First-principles data

At the r2SCAN level, hexagonal La2NiP2 in P63/mmc, #194 shows an electrons per atom (filled shells, La 5d) of 2.0, an electrons per atom (filled shells, La 4f) of 0.2, a band centre from the Fermi level (filled shells, La 4f) of -1.75 eV, an electrons per atom (filled shells, Ni 3d) of 8.9, a band centre from the Fermi level (filled shells, Ni 3d) of -1.56 eV and an electrons per atom (filled shells, P 3p) of 3.9.
At the r2SCAN level, tetragonal Sr2Cu3ZnGa4 in P-4m2, #115 shows an electrons per atom (filled shells, Ga 4p) of 2.7 and a band centre from the Fermi level (filled shells, Ga 4p) of -2.34 eV.
At the r2SCAN level, monoclinic Rh7Al3 in C2/m, #12 shows an electrons per atom (filled shells, Rh 4d) of 8.3, a band centre from the Fermi level (filled shells, Rh 4d) of -2.71 eV, an electrons per atom (filled shells, Al 3p) of 2.0 and a band centre from the Fermi level (filled shells, Al 3p) of -3.85 eV.
At the r2SCAN level, rhombohedral Sc4Au3Ga in R-3m, #166 shows an electrons per atom (filled shells, Ga 4p) of 2.8 and a band centre from the Fermi level (filled shells, Ga 4p) of -2.50 eV.
At the r2SCAN level, SrAuZn2In in Imm2 shows an electrons per atom (filled shells, Au 5d) of 9.7, a band centre from the Fermi level (filled shells, Au 5d) of -4.80 eV, an electrons per atom (filled shells, Zn 3d) of 10, a band centre from the Fermi level (filled shells, Zn 3d) of -7.41 eV, an electrons per atom (filled shells, In 5s) of 1.6 and a band centre from the Fermi level (filled shells, In 5s) of -5.57 eV.
At the r2SCAN level, tetragonal Mn2Co2Ir2AlSi in P-4m2, #115 shows an electrons per atom (filled shells, Al 3p) of 2.5, a band centre from the Fermi level (filled shells, Al 3p) of -4.00 eV, an electrons per atom (filled shells, Si 3p) of 3.0 and a band centre from the Fermi level (filled shells, Si 3p) of -4.85 eV.
At the r2SCAN+U+rVV10 level, MnOAt2 in C2/m shows an electrons per atom (filled shells, Mn 3d) of 5.1, a band centre from the Fermi level (filled shells, Mn 3d) of -4.22 eV, an electrons per atom (filled shells, O 2p) of 5.0, a band centre from the Fermi level (filled shells, O 2p) of -3.54 eV, an electrons per atom (filled shells, At 6p) of 5.1 and a band centre from the Fermi level (filled shells, At 6p) of -2.40 eV.
At the r2SCAN level, cubic KTl2GaF6 in Fm-3m, #225 shows an electrons per atom (filled shells, K 3p) of 6.0, a band centre from the valence band top (filled shells, K 3p) of -9.73 eV, an electrons per atom (filled shells, Tl 6s) of 1.9, a band centre from the valence band top (filled shells, Tl 6s) of -1.72 eV, an electrons per atom (filled shells, Tl 6p) of 0.4 and a band centre from the valence band top (filled shells, Tl 6p) of -2.13 eV.
According to r2SCAN, orthorhombic BaPb2HgF8 in Pmmm, #47 has an electrons per atom (filled shells, Ba 5p) of 5.9, a band centre from the valence band top (filled shells, Ba 5p) of -9.59 eV, an electrons per atom (filled shells, Pb 6s) of 1.9, a band centre from the valence band top (filled shells, Pb 6s) of -4.38 eV, an electrons per atom (filled shells, Pb 6p) of 0.7 and a band centre from the valence band top (filled shells, Pb 6p) of -3.16 eV.
At the r2SCAN level, orthorhombic NiAgIn in Cmcm, #63 shows an electrons per atom (filled shells, Ni 3d) of 9.0, a band centre from the Fermi level (filled shells, Ni 3d) of -1.53 eV, an electrons per atom (filled shells, Ag 4d) of 9.8, a band centre from the Fermi level (filled shells, Ag 4d) of -5.09 eV, an electrons per atom (filled shells, In 5s) of 1.2 and a band centre from the Fermi level (filled shells, In 5s) of -6.37 eV.
At the r2SCAN+U level, monoclinic BaCaMoF7 in P21/c, #14 shows an electrons per atom (filled shells, Ba 5p) of 5.9, a band centre from the valence band top (filled shells, Ba 5p) of -10.97 eV, an electrons per atom (filled shells, Mo 4d) of 3.9, a band centre from the valence band top (filled shells, Mo 4d) of -2.42 eV, an electrons per atom (filled shells, F 2p) of 5.7 and a band centre from the valence band top (filled shells, F 2p) of -4.05 eV.
According to r2SCAN, SrAlTcO5 in C2/c has an electrons per atom (filled shells, Al 3p) of 0.7, a band centre from the valence band top (filled shells, Al 3p) of -4.44 eV, an electrons per atom (filled shells, Tc 4d) of 4.5, a band centre from the valence band top (filled shells, Tc 4d) of -4.53 eV, an electrons per atom (filled shells, O 2p) of 5.1 and a band centre from the valence band top (filled shells, O 2p) of -3.73 eV.
At the r2SCAN level, orthorhombic Ba2Pd5As4 in Fmmm, #69 shows an electrons per atom (filled shells, As 4p) of 3.8 and a band centre from the Fermi level (filled shells, As 4p) of -3.53 eV.
According to r2SCAN, Ag8GaAl2 in C2/m has an electrons per atom (filled shells, Ag 4d) of 9.8, a band centre from the Fermi level (filled shells, Ag 4d) of -5.32 eV, an electrons per atom (filled shells, Ga 4s) of 1.5, a band centre from the Fermi level (filled shells, Ga 4s) of -6.43 eV, an electrons per atom (filled shells, Ga 4p) of 2.6 and a band centre from the Fermi level (filled shells, Ga 4p) of -3.33 eV.
According to r2SCAN, LaY2Rh9 in R-3m has an electrons per atom (filled shells, Rh 4d) of 8.2 and a band centre from the Fermi level (filled shells, Rh 4d) of -2.51 eV.
According to r2SCAN+rVV10, hexagonal Ho6RhBi2 in P-62m, #189 has an electrons per atom (filled shells, Bi 6p) of 3.7 and a band centre from the Fermi level (filled shells, Bi 6p) of -3.11 eV.
According to r2SCAN, VGa12Al6 in R-3 has an electrons per atom (filled shells, V 3d) of 4.3, a band centre from the Fermi level (filled shells, V 3d) of -1.67 eV, an electrons per atom (filled shells, Ga 4s) of 1.1, a band centre from the Fermi level (filled shells, Ga 4s) of -6.03 eV, an electrons per atom (filled shells, Ga 4p) of 2.0 and a band centre from the Fermi level (filled shells, Ga 4p) of -3.91 eV.
According to r2SCAN, tetragonal La2Pd4AsP3 in P-4m2, #115 has an electrons per atom (filled shells, La 5d) of 2.1, a band centre from the Fermi level (filled shells, La 5d) of -3.02 eV, an electrons per atom (filled shells, La 4f) of 0.2, a band centre from the Fermi level (filled shells, La 4f) of -2.12 eV, an electrons per atom (filled shells, Pd 4d) of 9.2 and a band centre from the Fermi level (filled shells, Pd 4d) of -3.81 eV.
According to r2SCAN+U, tetragonal BaAc2Mn2O7 in I4/mmm, #139 has an electrons per atom (filled shells, Ac 5f) of 0.4, a band centre from the Fermi level (filled shells, Ac 5f) of -3.63 eV, an electrons per atom (filled shells, O 2p) of 4.9 and a band centre from the Fermi level (filled shells, O 2p) of -3.66 eV.
At the r2SCAN level, monoclinic Ti8VGe2 in C2/m, #12 shows an electrons per atom (filled shells, Ti 3d) of 2.9, a band centre from the Fermi level (filled shells, Ti 3d) of -1.33 eV, an electrons per atom (filled shells, V 3d) of 3.9, a band centre from the Fermi level (filled shells, V 3d) of -1.38 eV, an electrons per atom (filled shells, Ge 4s) of 1.4 and a band centre from the Fermi level (filled shells, Ge 4s) of -9.15 eV.
According to r2SCAN, Sc3AuCN in P-3m1 has an electrons per atom (filled shells, N 2p) of 4.3 and a band centre from the Fermi level (filled shells, N 2p) of -4.05 eV.
According to r2SCAN+rVV10, trigonal WMo2Te2Se2S2 in P3m1, #156 has an electrons per atom (filled shells, Te 5p) of 4.0, a band centre from the Fermi level (filled shells, Te 5p) of -3.45 eV, an electrons per atom (filled shells, Se 4p) of 4.2, a band centre from the Fermi level (filled shells, Se 4p) of -3.95 eV, an electrons per atom (filled shells, S 3p) of 4.3 and a band centre from the Fermi level (filled shells, S 3p) of -4.79 eV.
According to r2SCAN, monoclinic Hf3Au2Al4 in C2/m, #12 has an electrons per atom (filled shells, Hf 5d) of 3.2, a band centre from the Fermi level (filled shells, Hf 5d) of -2.38 eV, an electrons per atom (filled shells, Au 5d) of 9.5, a band centre from the Fermi level (filled shells, Au 5d) of -5.79 eV, an electrons per atom (filled shells, Al 3p) of 2.4 and a band centre from the Fermi level (filled shells, Al 3p) of -3.49 eV.
According to r2SCAN, monoclinic Fe2Rh6Pt in C2/m, #12 has an electrons per atom (filled shells, Fe 3d) of 6.4, a band centre from the Fermi level (filled shells, Fe 3d) of -3.67 eV, an electrons per atom (filled shells, Rh 4d) of 8.2, a band centre from the Fermi level (filled shells, Rh 4d) of -2.94 eV, an electrons per atom (filled shells, Pt 5d) of 8.9 and a band centre from the Fermi level (filled shells, Pt 5d) of -4.07 eV.
According to r2SCAN, orthorhombic LaHf2Sn in Cmcm, #63 has an electrons per atom (filled shells, Sn 5s) of 1.3, a band centre from the Fermi level (filled shells, Sn 5s) of -7.16 eV, an electrons per atom (filled shells, Sn 5p) of 3.1 and a band centre from the Fermi level (filled shells, Sn 5p) of -1.75 eV.
According to r2SCAN, monoclinic ZnInAl in P21/m, #11 has an electrons per atom (filled shells, Zn 3d) of 9.9, a band centre from the Fermi level (filled shells, Zn 3d) of -7.96 eV, an electrons per atom (filled shells, In 5s) of 1.3, a band centre from the Fermi level (filled shells, In 5s) of -4.89 eV, an electrons per atom (filled shells, In 5p) of 2.0 and a band centre from the Fermi level (filled shells, In 5p) of -3.45 eV.
At the r2SCAN level, trigonal PtAu2Sn6 in P-31m, #162 shows an electrons per atom (filled shells, Sn 5p) of 2.5 and a band centre from the Fermi level (filled shells, Sn 5p) of -3.01 eV.
According to r2SCAN, cubic MgRhPtGa in F-43m, #216 has an electrons per atom (filled shells, Ga 4p) of 2.5 and a band centre from the Fermi level (filled shells, Ga 4p) of -4.52 eV.
At the r2SCAN+U level, orthorhombic Ba2CeYO5 in Cmc21, #36 shows an electrons per atom (filled shells, Ba 5p) of 5.8, a band centre from the valence band top (filled shells, Ba 5p) of -13.29 eV, an electrons per atom (filled shells, Ce 5d) of 1.4, a band centre from the valence band top (filled shells, Ce 5d) of -4.48 eV, an electrons per atom (filled shells, Ce 4f) of 1.1 and a band centre from the valence band top (filled shells, Ce 4f) of -0.66 eV.
According to r2SCAN+rVV10, monoclinic tin(II) phenylphosphonate in Cc, #9 has an electrons per atom (filled shells, C 2p) of 2.9, a band centre from the valence band top (filled shells, C 2p) of -4.28 eV, an electrons per atom (filled shells, P 3p) of 1.3, a band centre from the valence band top (filled shells, P 3p) of -5.66 eV, an electrons per atom (filled shells, O 2p) of 5.0 and a band centre from the valence band top (filled shells, O 2p) of -3.41 eV.
According to r2SCAN, orthorhombic Sc2AlSi in Amm2, #38 has an electrons per atom (filled shells, Sc 3d) of 1.9, a band centre from the Fermi level (filled shells, Sc 3d) of -1.48 eV, an electrons per atom (filled shells, Al 3p) of 2.5, a band centre from the Fermi level (filled shells, Al 3p) of -2.54 eV, an electrons per atom (filled shells, Si 3p) of 3.3 and a band centre from the Fermi level (filled shells, Si 3p) of -2.72 eV.
At the r2SCAN level, LaNiCu2 in Cmcm shows an electrons per atom (filled shells, Cu 3d) of 9.7 and a band centre from the Fermi level (filled shells, Cu 3d) of -3.06 eV.